compound & symmetry & system & method & remark & result & lab value \\
\hline
triclinic Ca₂Zr₂PbGeO₁₀ & P1 & - & r²SCAN & - & one-third of the trace of the high-frequency dielectric tensor 4.189; directionally averaged long-wavelength refractive index 2.047 & - \\
orthorhombic SrMg₂Ti₂O₇ (strontium magnesium titanium oxide) & Imm2 & - & r²SCAN & - & E_form -3.25 eV atom⁻¹ & - \\
orthorhombic TaW₂MoAs₄ (tantalum tungsten molybdenum arsenide) & Pmm2 & - & PET-MAD-S 1.6 (machine-learned potential) & - & polycrystalline shear modulus in the Voigt-Reuss-Hill approximation 103.5 GPa; Young's modulus E in the Hill approximation 261.9 GPa; ν_VRH 0.265; longitudinal sound velocity vl (polycrystalline) 5.214 km s⁻¹; shear sound speed (polycrystalline) 2.948 km s⁻¹; ΘD (elastic) 383.8 K & - \\
cubic MnCoNiCd intermetallic & F4̄3m & - & PET-OMat-S (machine-learned potential) & - & polycrystalline shear modulus in the Voigt-Reuss-Hill approximation 49.95 GPa; Young's modulus E in the Hill approximation 133.6 GPa; C11 169.3 GPa; C12 120.5 GPa; C44 80.38 GPa; ν_VRH 0.337 & - \\
monoclinic Ni₃CuPt₂ intermetallic & C2/m & - & LDA & - & net magnetic moment μ 0.34 μB/atom & - \\
Pb2HfZrO6 & P1 & - & GGA-PBEsol & doubtful & polycrystalline shear modulus in the Voigt-Reuss-Hill approximation 49.70 GPa; Young's modulus E in the Hill approximation 129.6 GPa; ν_VRH 0.304; longitudinal sound velocity vl (polycrystalline) 4.404 km s⁻¹; shear sound speed (polycrystalline) 2.337 km s⁻¹; ΘD (elastic) 320.8 K & - \\
orthorhombic ordered Cs₀.₅Rb₀.₅AuO₂ & Amm2 & pressure: 2 GPa & GGA-PBEsol & - & lowest optical phonon frequency at Γ (imaginary shown as negative) 52.50 cm⁻¹ & - \\
trigonal ordered Hf₀.₈Ti₀.₂S₁.₂Se₀.₈ & P3m1 & uniaxial strain ∥ [11̄00]: -0.5% & r2SCAN+D3(BJ) & - & average volume per atom 22.8 A^3/atom & - \\
TiWVC3 & P3m1 & -0.5% biaxial strain in the (10-10) plane & GGA-PBEsol & - & average volume per atom 9.5 A^3/atom & - \\
hexagonal CsLuS₂ (cesium lutetium sulfide) & P6₃/mmc & - & r²SCAN & - & E_form -2.11 eV atom⁻¹ & - \\
tetragonal Sr₂BiBr₂ (strontium bismuth bromide) & I4/mmm & - & r²SCAN & - & E_form -1.64 eV atom⁻¹ & - \\
trigonal ditantalum silicide & P3̄m1 & - & r²SCAN & - & lattice parameter a 3.336 Å; c-axis length 5.449 Å; density ρ 12.33 g/cm^3; nearest-neighbor distance averaged over all atoms 2.545 Å; mean Si–neighbor distance (6 nearest neighbors) 2.545 Å & Ta2Si (I4/mcm): density 13.54 g/cm³ (X-ray) \\